First-principles data

crystal & symmetry & theory & DOS within ~0.2 eV of E$_F$ [states/eV per atom] \\
\hline
Mo$_3$W$_2$Nb$_2$ & R3m, rhombohedral & r²SCAN+rVV10 & 0.763 \\